* triclinic FeZnP2O7 in P1: SCAN largest single-site spin moment (m_max) 3.667 Bohr magnetons
* rhombohedral rubidium hexafluororuthenate(V) in R-3m: MGGAC largest single-site spin moment (m_max) 2.295 Bohr magnetons
* trigonal calcium vanadium zinc fluoride (CaVZnF6) in P312, biaxial ε∥ = +2.4%, (0001) plane: r²SCAN largest single-site spin moment (m_max) 2.435 Bohr magnetons, ΔE vs. the undeformed cell 4.416 meV per atom, ⟨σ∥⟩ (tension positive) 2.266 GPa
* monoclinic rubidium iron selenide (RbFeSe2) in C2/c, biaxial ε∥ = +1.6%, (010) plane: LDA largest single-site spin moment (m_max) 2.935 Bohr magnetons [lab value: unstrained RbFeSe2 (C2/c): ordered moment = 2.66 μB (for Fe, moment perpendicular to chain)]
* rhombohedral Mn2Ge3S2Se3 in R3m, at a pressure of 0.5 GPa: HSE06 largest single-site spin moment (m_max) 4.633 Bohr magnetons
* rhombohedral iron tin fluoride (FeSnF6) in R-3: HSE06 largest single-site spin moment (m_max) 3.745 Bohr magnetons
* rhombohedral manganese hafnium fluoride (MnHfF6) in R-3: r²SCAN largest single-site spin moment (m_max) 4.450 Bohr magnetons
* monoclinic NiFBr in P21/m: HISS largest single-site spin moment (m_max) 1.738 Bohr magnetons
* monoclinic gadolinium tantalate in P2/c: rev-vdW-DF2+U largest single-site spin moment (m_max) 6.842 Bohr magnetons
* V2SnWS8 in Pmm2: HISS largest single-site spin moment (m_max) 1.579 Bohr magnetons
* monoclinic lithium chromium indium oxide (Li2CrInO4) in C2/m: HSE06 largest single-site spin moment (m_max) 2.861 Bohr magnetons
* LiLu2RuO6 in P21/c: r²SCAN (remark: doubtful: differences from other cells or methods may come from unequal k-meshes, smearings or other settings) largest single-site spin moment (m_max) 1.758 Bohr magnetons